First-principles data

| compound | system | method | remark | hafnium 4f7/2 ionisation energy referred to the vacuum level and calibrated against one measured line [eV] |
|---|---|---|---|---|
| monoclinic HfO$_2$ ($\bar{1}$11) surface after fluorination (18.3 × 10¹⁴ F atoms/cm²) | surface Hf atom (bonded to 3 O and 4 F; 2.2 Å below the surface's top heavy atom; one of 3 alike) | r2SCAN ΔSCF on r2SCAN+rVV10 geometries | its lab check passed, but had no case like this; the surface is metastable, as it has a lower form; its calibration, in a metal, may not carry over; less sure for a transition metal in a compound | 24.73 |